- MgZnO2 (Pmc21) with In on 6.25% of the Mg sites (1.3×10²¹ cm⁻³), ordered alloy, periodic array of neutral dopants, at the undoped r2SCAN lattice, no spin-orbit coupling: LAK on r2SCAN geometries (remark: not checked against measurements) number of free electrons per dopant atom 1
- gas-phase dissociative electron attachment e⁻ + TiCl2(OMe)2 → TiCl2(OMe) + OCH3⁻: CCSD(T)//ωB97X-D3(BJ) (remark: not checked against measurements; some of this molecule's thresholds have a large triples correction) 0 K thermochemical limit for the reaction 2.70 eV
- 3-atom Sn cluster on bare C54-TiSi2(001), unreacted with the surface: DFT-PBEsol (remark: the same calculation in r2SCAN+rVV10 missed its lab check; rests on an intact structure that is metastable against reacting with the surface; the thin slab distorts; the surface is metastable, as it has a lower form) energy of the heaped or upright form relative to the flat-lying form 2.33 eV
- BN (space group F-43m), C on B's site next to C on B's site, charge -1, spin 1/2, about C1 symmetry, nucleus: N with 3 B at 1.47 to 1.49 Å, 1.95 Å from the atom with the most spin: r2SCAN on HSE06 geometries (remark: this charge is never the stable one; in a test radical the isotropic part was over 25% off the all-electron value) a_iso(¹⁴N) 83.5 MHz, axial part b of the ¹⁴N hyperfine interaction (A∥ = a_iso + 2b) 15.2 MHz
- C interstitial near the SiO2/Si3N4 interface, 1.3 Å into the amorphous SiO2 from interface 2, bonded to 1 N + 1 O + 1 Si at charge +2, bonded to 1 O + 2 Si at charge -2: TASK (remark: one site in one model; one charge is only metastable; the defect moves or rebonds away from this site; its depth differs with its charge; the same calculation in HSE06 missed its lab check) (+2/0) charge transition level above the a-Si3N4 VBM -0.75 eV, (+1/0) charge transition level above the a-Si3N4 VBM -1.55 eV
- cubic Y2O3 (space group Ia-3), Al on Y's site next to Al on Y's site, charge +1, spin 1/2, on the Y site with 6 O at a mean 2.28 Å and the Y site with 6 O at a mean 2.28 Å, about C1 symmetry, nucleus: Al with 5 O at 1.85 to 1.97 Å, part of the defect, 1.97 Å from the atom with the most spin: DD-PBE0 on HSE06 geometries (remark: a lower, rearranged state exists) quadrupole coupling constant CQ(²⁷Al) 3.22 MHz, N↑ − N↓ in the atom's Voronoi cell -0.010 electrons
- gas-phase formation of MoO2ClI and TiCl3I from MoO2I2 and TiCl4 via ligand exchange: ωB97X-D3(BJ) entropy of the singlet transition state for step 2 of 2 relative to the separated reactants at 298 K and 1 bar -172.6 J/(mol K), ZPE correction to the TS enthalpy relative to the isolated reactants (singlet surface, step 2 of 2) 1.4 kJ mol⁻¹
- CCHCHCHCHC* dissociation to CCHCHCHCC* + H* at the (111) surface of platinum: optB88-vdW//rev-vdW-DF2 (remark: not checked against measurements) reaction energy at infinite separation of the adsorbed species 0.48 eV
- clean hexagonal La2O3(0001), etch step *OH + *OH → *O + H2O(g) (H2O forming from OH and a neighbouring OH; once the site has reacted with 2 HF), 1.20 nm² cell: rev-vdW-DF2//r2SCAN+rVV10 (remark: not checked against measurements; other bonds change too; the initial surface may have a lower form) ΔE for the reaction giving separated products 1.15 eV, ΔE (adsorbed products, before desorption) 0.43 eV
- single Sb atom adsorbed on the pristine β-Si3N4(0001) surface: transition-state theory on rev-vdW-DF2 with r2SCAN+rVV10's prefactor (remark: the same calculation in r2SCAN+rVV10 missed its lab check on barriers; the surface is metastable, as it has a lower form) hopping rate per path in the easiest direction at 25 °C 1.4e-11 s⁻¹, hopping rate per path in the easiest direction at 100 °C 7.9e-07 s⁻¹, hopping rate per path in the easiest direction at 250 °C 0.21 s⁻¹, hopping rate per path in the easiest direction at 400 °C 210 s⁻¹
- Ge-substituted AlP (F-43m, 1.56% Ge occupancy on the Al site, 3.8×10²⁰ cm⁻³), periodic array of neutral dopants, at the undoped r2SCAN lattice, no spin-orbit coupling: LAK on r2SCAN geometries (remark: not checked against measurements; dopant states pin the Fermi level, so the carrier count is an estimate) total magnetization per dopant atom 0.48 μB, magnetic moment of the germanium atom 0.09 μB, local magnetic moment on the neighbors of Ge 0.10 μB
- 4H-SiC (space group P6_3mc, hexagonal), pair made of an O substitutional on C and a Ti substitutional on Si, in its lowest form at each charge: DFT-HSE06 (remark: the spin is unsure; not checked against measurements) hydrostatic strain-induced shift in formation energy for charge state q = 0 at ΔV/V = -1.5% 127 meV, hydrostatic strain-induced shift in formation energy for charge state q = 0 at ΔV/V = +1.5% -127 meV, change in defect formation energy at -2% biaxial strain in the (001) plane for charge state 0 180 meV, change in defect formation energy at +2% biaxial strain in the (001) plane for charge state 0 -220 meV, change in defect formation energy at -1% strain under uniaxial stress along [100] for charge state 0, most favorable orientation -18 meV, change in defect formation energy at +1% strain under uniaxial stress along [100] for charge state 0, most favorable orientation -70 meV